When Pb2AsI (space group R3m) (on the lattice of Ca2AsI) is calculated with vdW-DF3-opt1, the DOS within ~0.2 eV of E_F is 0.053 states/eV per atom.
We ran hybrid DFT (HSE06) on Hf₃TiIn (space group Imm2) ([100] axis strained uniaxially by +2%) and found that its calculated E_gap is 0.00 eV.